Q: What does rev-vdW-DF2 give for germanium monotelluride in P3m1, No. 156?
A: The net magnetic moment is 0.00 μB per atom.

Task: estimate the r²SCAN result for SrLaV2O6 (strontium lanthanum vanadium oxide) in Fm-3m, No. 225.
Answer: net magnetic moment 0.00 μB per atom

Task: estimate the r²SCAN result for Hf3Zr3Ni2 in Amm2.
Answer: net magnetic moment 0.00 μB per atom

Q: What does PBEsol give for Hf3AgB4Bi2 in P-6m2?
A: The net magnetic moment is 0.00 μB per atom.